We ran HISS on InGaMgO4 (space group R3m) and found that its atomic volume is 11 Å3/atom.
When PbGeTe6 (space group P4/mmm) (+2.4% biaxial strain in the (110) plane) is calculated with DFT (r2SCAN), the atomic volume is 32 Å3/atom.